Computed values

DFT-HSE06 predicts that CsNdSe2 (space group R-3m) has an average volume per atom of 35 Å³ per atom.
r2SCAN+rVV10 predicts that Ga2 Ge1 Mn2 (space group No. 164) has a density of states N(E) averaged over approximately E$_{F}$ ± 0.2 eV of 0.532 states/eV per atom, a spin polarisation near the Fermi level of -52.62 % and a largest local spin magnetic moment μ$_{spin}$ of 2.719 μB.
DFT-HSE06 gives Ga5 Ir1 Y1 (space group No. 123) a frequency of the lowest Γ-point optical mode (negative values denote imaginary frequencies) of 84.06 cm-1.
PBEsol+D3(BJ) gives Cd1 Cs1 P1 (space group No. 194) an orientationally averaged effective hole mass (harmonic average) of 0.108 m₀, a VRH shear modulus G of 22.62 GPa, an aggregate Young's modulus Y (VRH) of 56.14 GPa, a c$_{11}$ of 91.47 GPa and a c$_{12}$ of 35.40 GPa.
DFT-r2SCAN gives HfRh2Zn (space group Pmmm) (on the lattice of TaRh2Zn) an EPC constant λ of 0.173 and a 300 K electron mean free path of 20.52 nm.
rVV10 gives CClF3 (space group Cmc21) (remark: without LO-TO splitting) a highest Γ-point phonon frequency of 1080 cm-1.
PET-OMat-S (machine-learned potential) predicts that As2 Ir2 Se1 Te1 (space group No. 4) has an average volume per atom of 19 Å³ per atom.
DFT-HSE06 gives Ga2 Ni3 Zn1 (space group No. 164) a density of states N(E) averaged over approximately E$_{F}$ ± 0.2 eV of 0.339 states/eV per atom.
r2SCAN+rVV10 predicts that PbO2 (space group Pnma) has an enthalpy of formation of -1.0 eV atom⁻¹. Experiment gives PbO2 (P42/mnm) a formation enthalpy of -270.1 kJ/mol (298 K).
PET-MAD-S 1.6 (machine-learned potential) predicts that Ca1 Li1 S3 Sc1 (space group No. 12) has a bulk modulus B$_{0}$ of 64 GPa.
DFT-PBEsol gives C2 Nb1 V2 (space group No. 166) an enthalpy of formation of -0.6 eV atom⁻¹.
RPA@r2SCAN predicts that HfNi2B2 (space group I4/mmm) has an enthalpy of formation of -0.6 eV atom⁻¹.